Computed values

[MS1] RbFeCl₃ (space group Pm3̄m): net magnetic moment = 0.00 μB per atom
[PBEsol+SOC] U₂CoS₅ (space group C2/c), +1.5% isotropic strain within the (001) plane: net magnetic moment = 0.42 μB per atom
[GGA-PBEsol] FePd3Pt5 (space group Imm2), spins alternating (110) planes: net magnetic moment = 0.00 μB per atom
[EV93] americium dibromide (space group P2₁/c): net magnetic moment = 2.33 μB per atom
[GGA-PBEsol] cesium cobalt trichloride (space group P6₃/mmc), +0.75% isotropic strain within the (0001) plane: net magnetic moment = 0.60 μB per atom
[LDA (VWN)] MnFePtNi₉ (space group P4mm): net magnetic moment = 0.91 μB per atom
[GGA-PBEsol] AgNi₂AsO₆ (space group R3), AFM, alternating (101̄1) planes: net magnetic moment = 0.20 μB per atom
[HSE06+D3(BJ)] W₂VSe₄Te₂ (space group P3m1), -3% isotropic strain within the (0001) plane: net magnetic moment = 0.12 μB per atom
[TPSS] FeCu3F7 (space group Cmmm) (remark: doubtful: the cells may be in different spin or electronic states, so their differences needn't come from the stated change): net magnetic moment = 0.55 μB per atom
[HSE] RbGdTe2 (space group R-3m): net magnetic moment = 1.75 μB per atom
[GGA-PBEsol] AcRuCoO₆ (space group P3̄1m): net magnetic moment = 0.11 μB per atom
[LDA (VWN)] FePtSe (space group P3̄m1), lattice fixed to that of FeNiSe: net magnetic moment = 0.89 μB per atom
[OFR2] copper iron sulfide (space group I4̄): net magnetic moment = 0.00 μB per atom
[PBEsol+SOC] VCo₂Pb (space group Fm3̄m): net magnetic moment = 0.74 μB per atom
[HLE16] C12H20CoN2O12 (space group C2/m), at 1.5 GPa: net magnetic moment = 0.06 μB per atom
[r²SCAN] WFe₂Ni (space group P4/mmm), -1.6% isotropic strain within the (001) plane: net magnetic moment = 0.51 μB per atom